First-principles data

Ba₂Cu₂HfS₅ in No. 12 by DFT-HSE06 -> calculated minimum direct band gap 1.332 eV, direction-averaged hole mass mh (harmonic mean) 0.548 m_e
Ti₃Ir₂NiInAl₂ in No. 38 by HSE12s -> electronic density of states near the Fermi level (within about 0.2 eV) 0.107 states/eV per atom
LaYCo₂ in No. 38, (010)-oriented surface, d_slab = 6.0 Å by DFT-HSE06 -> electronic density of states near the Fermi level (within about 0.2 eV) 0.552 states/eV per atom
Zn₅CdBe₂S₄Te₄ in No. 8 by DFT-HSE06 -> ρ_calc 4.868 g/cm³, average nearest-neighbor distance 2.323 angstrom, unit-cell parameter a 13.92 angstrom, unit cell dimension b 8.100 angstrom, unit cell dimension c 8.073 angstrom, angle between the a and c axes of the conventional cell 124.8 degrees